According to HSE06, the (11-20) surface of Na2ThP2 [P-3m1] (10.9 Å film) has a surface energy γ of 0.87 J m⁻².
At the r²SCAN level, the (101) face of Ta4GeSi [P4/mcc] (thickness t = 7.9 Å) shows an electron work function of 4.06 eV.
According to HSE06, the (100) surface of Ag3SiTe4 [I-42m] (6.2 Å film) has an electron work function of 5.17 eV.
According to PET-OMat-S (machine-learned potential), neutral antisite zinc on the copper sublattice (site 2 of 3) in Cu5Zn6 [Immm] (Cu-rich environment, 33 atoms per supercell) has a formation energy E_f of 0.30 eV.
According to HSE06, the (11-20) surface of CuAlSe2 [R3m] (7.9 Å film) has an electron affinity (EA) of 3.88 eV.
According to r²SCAN+SOC, the (110) surface of CaLaS2 [P4/mmm] (11.5 Å film) has an electron work function of 1.81 eV.
According to r²SCAN+SOC, neutral antisite tin on the palladium sublattice in Ca2RhPdSn4 [Amm2] (cell size N_atoms = 32) has a near-Fermi-level density of states (DOS, window half-width ≈ 0.4 eV) of 0.360 states/eV per atom.
At the HSE06 level, the (100) surface of LiAgSO4 [I-4] (5.1 Å film) shows a calculated bandgap energy of 4.75 eV.
At the HSE06 level, S substituting for O (site 3 of 3) in CsNbP2O8 [C2/m] (1 in 24) shows a calculated maximum gap around the Fermi energy of 3.255 eV and a calculated highest occupied to lowest unoccupied eigenvalue gap of 3.255 eV.
According to r²SCAN, the (100) face of YbRu2Ge2 [I4/mmm] (thickness t = 10.5 Å) (remark: doubtful: the average over energy may be far from the value at the Fermi level itself, and can even change the other way) has a near-Fermi-level density of states (DOS, window half-width ≈ 0.2 eV) of 2.085 states/eV per atom.
At the HSE06+D3 level, a sheet of AuHS [Aem2] (1 layer) shows an electron affinity (EA) of 2.44 eV.
According to HSE06+D3(BJ), In3Ga5Se4S4 [Pm] has an electron band mass of 0.21 m₀.